Simulation summary

- Rh₂RuNi₈ [C2/m]: DFT (r2SCAN) Ni 3d orbital occupancy per atom 8.8, centroid of the occupied Ni 3d PDOS (EF = 0) -2.24 eV, Ru 4d orbital occupancy per atom 7.3, centroid of the occupied Ru 4d PDOS (EF = 0) -3.04 eV, Rh 4d orbital occupancy per atom 8.3, centroid of the occupied Rh 4d PDOS (EF = 0) -3.12 eV
- ZnAu₂AgMg [P2₁/m]: DFT (r2SCAN) Ag 4d orbital occupancy per atom 9.9, centroid of the occupied Ag 4d PDOS (EF = 0) -5.24 eV, Au 5d orbital occupancy per atom 9.8, centroid of the occupied Au 5d PDOS (EF = 0) -4.92 eV, Zn 3d orbital occupancy per atom 10, centroid of the occupied Zn 3d PDOS (EF = 0) -7.85 eV
- Zn₂Cs₂Si₈O₁₉ [C2]: DFT (r2SCAN) Cs 5p orbital occupancy per atom 5.9, occupied Cs 5p band centre relative to the VBM -5.72 eV, Zn 3d orbital occupancy per atom 9.9, occupied Zn 3d band centre relative to the VBM -3.71 eV, Si 3p orbital occupancy per atom 0.9, occupied Si 3p band centre relative to the VBM -5.06 eV
- BaGaPO [P3m1]: DFT (r2SCAN) P 3p orbital occupancy per atom 4.0, occupied P 3p band centre relative to the VBM -1.65 eV, O 2p orbital occupancy per atom 5.2, occupied O 2p band centre relative to the VBM -2.64 eV
- NpKRb₂O₅ [Immm]: DFT (r2SCAN) Rb 4p orbital occupancy per atom 5.9, occupied Rb 4p band centre relative to the VBM -9.85 eV, K 3p orbital occupancy per atom 6.0, occupied K 3p band centre relative to the VBM -12.64 eV, Np 6d orbital occupancy per atom 1.8, occupied Np 6d band centre relative to the VBM -3.19 eV
- BaLiP [P6̄m2]: r2SCAN+rVV10 Ba 5p orbital occupancy per atom 6.0, occupied Ba 5p band centre relative to the VBM -13.06 eV, P 3p orbital occupancy per atom 4.9, occupied P 3p band centre relative to the VBM -1.11 eV
- RhYGe₂ [Immm]: DFT (r2SCAN) Y 4d orbital occupancy per atom 2.1, centroid of the occupied Y 4d PDOS (EF = 0) -2.68 eV, Rh 4d orbital occupancy per atom 8.4, centroid of the occupied Rh 4d PDOS (EF = 0) -2.93 eV, Ge 4s orbital occupancy per atom 1.4, centroid of the occupied Ge 4s PDOS (EF = 0) -8.89 eV
- ZrRb₂H₆ [Ama2]: DFT (r2SCAN) Rb 4p orbital occupancy per atom 6.0, occupied Rb 4p band centre relative to the VBM -10.13 eV, Zr 4d orbital occupancy per atom 2.9, occupied Zr 4d band centre relative to the VBM -1.04 eV, H 1s orbital occupancy per atom 1.3, occupied H 1s band centre relative to the VBM -1.39 eV
- LaCu2Ga5 [Immm]: DFT (r2SCAN) Ga 4s orbital occupancy per atom 1.1, centroid of the occupied Ga 4s PDOS (EF = 0) -6.61 eV, Ga 4p orbital occupancy per atom 2.2, centroid of the occupied Ga 4p PDOS (EF = 0) -3.89 eV
- In₅Ir₂Hf₄ [P2/m]: DFT (r2SCAN) Hf 5d orbital occupancy per atom 3.0, centroid of the occupied Hf 5d PDOS (EF = 0) -2.78 eV, Ir 5d orbital occupancy per atom 7.9, centroid of the occupied Ir 5d PDOS (EF = 0) -3.60 eV, In 5s orbital occupancy per atom 1.1, centroid of the occupied In 5s PDOS (EF = 0) -6.06 eV
- Ag₃Pd₂La₃ [Cmcm]: DFT (r2SCAN) La 5d orbital occupancy per atom 2.2, centroid of the occupied La 5d PDOS (EF = 0) -2.09 eV, La 4f orbital occupancy per atom 0.2, centroid of the occupied La 4f PDOS (EF = 0) -2.21 eV, Pd 4d orbital occupancy per atom 9.3, centroid of the occupied Pd 4d PDOS (EF = 0) -3.10 eV
- Ga₄Cr₂Sc [I4/mmm]: DFT (r2SCAN) Sc 3d orbital occupancy per atom 1.9, centroid of the occupied Sc 3d PDOS (EF = 0) -1.91 eV, Cr 3d orbital occupancy per atom 5.0, centroid of the occupied Cr 3d PDOS (EF = 0) -2.57 eV, Ga 4s orbital occupancy per atom 1.0, centroid of the occupied Ga 4s PDOS (EF = 0) -7.40 eV
- BeLa₂Sb₄ [P4̄m2]: r2SCAN+rVV10 Sb 5p orbital occupancy per atom 3.4, centroid of the occupied Sb 5p PDOS (EF = 0) -2.47 eV
- NpPb₂Tl₃S₆ [C2/m]: r2SCAN+rVV10 Tl 6s orbital occupancy per atom 1.9, occupied Tl 6s band centre relative to the VBM -4.09 eV, Tl 6p orbital occupancy per atom 0.9, Pb 6s orbital occupancy per atom 1.9, occupied Pb 6s band centre relative to the VBM -6.58 eV, Pb 6p orbital occupancy per atom 1.5
- Ni₁₄TaSi [P4/mmm]: DFT (r2SCAN) Ta 5d orbital occupancy per atom 4.1, centroid of the occupied Ta 5d PDOS (EF = 0) -3.69 eV, Ni 3d orbital occupancy per atom 8.8, centroid of the occupied Ni 3d PDOS (EF = 0) -2.25 eV, Si 3p orbital occupancy per atom 3.1, centroid of the occupied Si 3p PDOS (EF = 0) -5.09 eV
- Nb3SI4Cl3 [P3m1]: r2SCAN+rVV10 Nb 4d orbital occupancy per atom 4.0, occupied Nb 4d band centre relative to the VBM -2.45 eV, S 3p orbital occupancy per atom 4.3, occupied S 3p band centre relative to the VBM -3.14 eV, I 5p orbital occupancy per atom 5.2, occupied I 5p band centre relative to the VBM -2.47 eV
- In₃Pd₁₂W [P4/mmm]: DFT (r2SCAN) W 5d orbital occupancy per atom 4.6, centroid of the occupied W 5d PDOS (EF = 0) -3.63 eV, Pd 4d orbital occupancy per atom 9.3, centroid of the occupied Pd 4d PDOS (EF = 0) -2.87 eV, In 5s orbital occupancy per atom 1.1, centroid of the occupied In 5s PDOS (EF = 0) -5.92 eV
- In₉Co₄Zr₁₁ [Cmmm]: DFT (r2SCAN) In 5p orbital occupancy per atom 2.3, centroid of the occupied In 5p PDOS (EF = 0) -2.83 eV
- KFrTe₄ [P4/mmm]: r2SCAN+rVV10 K 3p orbital occupancy per atom 6.0, centroid of the occupied K 3p PDOS (EF = 0) -14.45 eV, Te 5s orbital occupancy per atom 1.9, centroid of the occupied Te 5s PDOS (EF = 0) -11.02 eV, Te 5p orbital occupancy per atom 4.4, centroid of the occupied Te 5p PDOS (EF = 0) -2.54 eV
- GaAg₂YS₄ [P1]: DFT (r2SCAN) Ag 4d orbital occupancy per atom 9.8, occupied Ag 4d band centre relative to the VBM -3.35 eV, Y 4d orbital occupancy per atom 1.7, Ga 4s orbital occupancy per atom 1.0, occupied Ga 4s band centre relative to the VBM -8.00 eV, Ga 4p orbital occupancy per atom 1.7
- Zr₃La₄O₁₂ [P1̄]: DFT (r2SCAN) O 2p orbital occupancy per atom 4.8, occupied O 2p band centre relative to the VBM -1.69 eV
- Zn₈Ag₄Ge [Pmm2]: DFT (r2SCAN) Ge 4p orbital occupancy per atom 3.6, centroid of the occupied Ge 4p PDOS (EF = 0) -2.80 eV
- Rb₂CuC₂O₆ [C2/m]: r2SCAN+U Rb 4p orbital occupancy per atom 6.0, occupied Rb 4p band centre relative to the VBM -9.00 eV, Cu 3d orbital occupancy per atom 9.3, occupied Cu 3d band centre relative to the VBM -3.59 eV, C 2p orbital occupancy per atom 1.4, occupied C 2p band centre relative to the VBM -6.02 eV
- Cu₂KCs₂Cl₆ [C2/m]: r2SCAN+U+rVV10 Cs 5p orbital occupancy per atom 6.0, centroid of the occupied Cs 5p PDOS (EF = 0) -7.32 eV, K 3p orbital occupancy per atom 6.0, centroid of the occupied K 3p PDOS (EF = 0) -12.50 eV, Cu 3d orbital occupancy per atom 9.6, centroid of the occupied Cu 3d PDOS (EF = 0) -2.85 eV
- Bi₄Zn₂Sr₃ [C2/m]: r2SCAN+rVV10 Zn 3d orbital occupancy per atom 10, centroid of the occupied Zn 3d PDOS (EF = 0) -7.37 eV, Bi 6s orbital occupancy per atom 1.8, centroid of the occupied Bi 6s PDOS (EF = 0) -10.78 eV, Bi 6p orbital occupancy per atom 4.4, centroid of the occupied Bi 6p PDOS (EF = 0) -2.10 eV
- CuLaGe₂ [Cmcm]: DFT (r2SCAN) Ge 4s orbital occupancy per atom 1.4, centroid of the occupied Ge 4s PDOS (EF = 0) -8.81 eV, Ge 4p orbital occupancy per atom 2.9, centroid of the occupied Ge 4p PDOS (EF = 0) -3.16 eV
- CrYSe₃ [Pnma]: DFT (r2SCAN) Y 4d orbital occupancy per atom 1.8, Cr 3d orbital occupancy per atom 4.8, occupied Cr 3d band centre relative to the VBM -2.61 eV, Se 4p orbital occupancy per atom 4.7, occupied Se 4p band centre relative to the VBM -3.34 eV
- FeHf₆As₂ [P6̄2m]: DFT (r2SCAN) As 4p orbital occupancy per atom 3.7, centroid of the occupied As 4p PDOS (EF = 0) -4.15 eV
- NiRh3Ir12 [P4/mmm]: DFT (r2SCAN) Ni 3d orbital occupancy per atom 8.7, centroid of the occupied Ni 3d PDOS (EF = 0) -2.41 eV, Rh 4d orbital occupancy per atom 8.1, centroid of the occupied Rh 4d PDOS (EF = 0) -3.64 eV, Ir 5d orbital occupancy per atom 7.8, centroid of the occupied Ir 5d PDOS (EF = 0) -3.80 eV
- C₈H₈O₆Zn [C2/c]: r2SCAN+rVV10 Zn 3d orbital occupancy per atom 10, occupied Zn 3d band centre relative to the VBM -3.99 eV, H 1s orbital occupancy per atom 0.5, occupied H 1s band centre relative to the VBM -5.80 eV, C 2p orbital occupancy per atom 2.6, occupied C 2p band centre relative to the VBM -4.18 eV
- C₇H₆N₄Zn [C2/c]: r2SCAN+rVV10 H 1s orbital occupancy per atom 0.7, occupied H 1s band centre relative to the VBM -6.03 eV
- KN₂H₆Cl [C2/c]: r2SCAN+rVV10 K 3p orbital occupancy per atom 6.0, occupied K 3p band centre relative to the VBM -11.40 eV, N 2p orbital occupancy per atom 4.4, occupied N 2p band centre relative to the VBM -3.78 eV, H 1s orbital occupancy per atom 0.5, occupied H 1s band centre relative to the VBM -5.61 eV